Calculated properties

Formula  Space group  Method  Result
Al1 Mg1 O5 P1  P2₁/c  r²SCAN  rate of change of the band gap with pressure 45.2 meV/GPa; calculated volumetric deformation potential of the energy gap -4.05 eV; calculated slope of the minimum direct gap vs. ln(V/V0) -4.79 eV; B 89.6 GPa
Br1 H1 Pt1  Ama2  r2SCAN+rVV10  formation energy -0.15 eV per atom
BaSrPtGe  R3m  r2SCAN+rVV10  Ba-5d N(EF) per eV per Ba atom 0.42; Sr-4d N(EF) per eV per Sr atom 0.37; Pt-5d N(EF) per eV per Pt atom 0.20; Ge-4s N(EF) per eV per Ge atom 0.029; Ge-4p N(EF) per eV per Ge atom 0.48
Ca1 O6 Sn1 Ti2  Amm2  r2SCAN shifted to the HSE06 gap  RI at 589 nm (along a) 2.25; refractive index nb at 589 nm 2.30; RI at 589 nm (along c) 2.30